Simulation summary

At the r²SCAN+rVV10 level, AlNS₂Cl₆ (P2₁/m, #11) shows an energy separation between the two highest valence bands of 0.00 eV.